DFT results

At the r2SCAN + one-dimensional multiphonon theory with HSE06 coupling level, tantalum on the hafnium site in orthorhombic hafnium oxide in Pca21 (net spin 0 μB at charge +1 and 1 μB at charge 0) (remark: from an extrapolated curve; other routes probably dominate; near or past the s-wave limit, so it only shows fast capture; such values missed their lab check badly, and real capture can be far faster) shows a direct nonradiative multiphonon electron capture cross section at room temperature, initial charge state +1 of 3.5e-14 cm².